Relaxed structures from a DFT study of the gas-phase ligand exchange RuF5 + Al(C2H5)3 → Ru(C2H5)F4 + Al(C2H5)2F

They can include metastable forms and fragments. Learned potentials proposed many of the starting structures.

The products' complex (1 Al, 6 C, 5 F, 15 H and 1 Ru atoms, quartet), relaxed in ωB97X-D3(BJ):
28
pbc="F F F"
Ru -1.811 1.425 -0.365
F -3.655 1.437 -0.493
F 0.348 -1.767 -0.75
F -1.462 3.18 -0.715
F -1.748 -0.471 0.355
F 0.222 0.955 0.082
Al 0.088 -0.771 0.567
C 2.713 -0.488 0.495
H 2.846 -1.548 0.734
H 2.726 0.208 1.341
C 3.038 -0.001 -0.875
H 2.639 1.008 -1.055
H 4.137 0.052 -1.012
H 2.649 -0.684 -1.645
C -1.497 0.863 -2.3
H -0.403 0.787 -2.391
H -1.878 1.721 -2.874
C -2.213 -0.433 -2.629
H -1.787 -1.286 -2.084
H -3.291 -0.365 -2.421
H -2.087 -0.623 -3.709
C 0.224 -1.155 2.466
H -0.529 -1.929 2.703
H 1.198 -1.586 2.746
C -0.058 0.111 3.294
H -1.047 0.54 3.054
H 0.688 0.901 3.101
H -0.052 -0.082 4.379

The products' complex (1 Al, 6 C, 5 F, 15 H and 1 Ru atoms, quartet), relaxed in ωB97X-V:
28
pbc="F F F"
Ru -1.776 1.433 -0.405
F -3.607 1.483 -0.568
F 0.304 -1.727 -0.744
F -1.342 3.161 -0.815
F -1.791 -0.445 0.367
F 0.18 0.973 0.106
Al 0.018 -0.76 0.586
C 2.702 -0.441 0.475
H 2.837 -1.509 0.686
H 2.726 0.236 1.338
C 3.007 0.078 -0.888
H 2.613 1.096 -1.038
H 4.105 0.127 -1.045
H 2.601 -0.585 -1.67
C -1.45 0.803 -2.311
H -0.359 0.649 -2.366
H -1.751 1.672 -2.916
C -2.241 -0.45 -2.634
H -1.899 -1.316 -2.049
H -3.32 -0.302 -2.477
H -2.082 -0.683 -3.702
C 0.199 -1.174 2.478
H -0.561 -1.943 2.718
H 1.173 -1.637 2.71
C -0.025 0.065 3.364
H -1.013 0.524 3.183
H 0.731 0.847 3.176
H 0.02 -0.175 4.441

The reactants' complex (1 Al, 6 C, 5 F, 15 H and 1 Ru atoms, quartet), relaxed in ωB97X-D3(BJ):
28
pbc="F F F"
Ru 1.073 -1.728 -1.874
F 2.113 -1.068 -3.199
F -0.332 -2.242 -2.931
F 0.093 0.061 -1.517
F 1.782 -3.436 -1.895
F 0.026 -2.02 -0.222
Al -0.13 -0.177 0.271
C 1.722 -0.115 0.948
H 1.819 -0.802 1.806
H 2.028 0.879 1.313
C 2.692 -0.543 -0.159
H 2.732 0.165 -1
H 2.512 -1.602 -0.529
H 3.734 -0.691 0.172
C -0.178 2.456 0.102
H -0.143 2.614 1.185
H 0.786 2.443 -0.417
C -1.407 2.811 -0.661
H -1.412 3.896 -0.893
H -2.323 2.597 -0.091
H -1.454 2.282 -1.626
C -1.898 -0.095 1.088
H -2.648 0.074 0.294
H -1.971 0.781 1.756
C -2.238 -1.378 1.865
H -3.233 -1.325 2.339
H -1.509 -1.575 2.669
H -2.234 -2.262 1.208
